* Cs single atom + V_S(top) in free-standing 1H-NbS2 monolayer, at the saddle point for penetration through the sheet: rev-vdW-DF2 energy required to deform the sheet 5.22 eV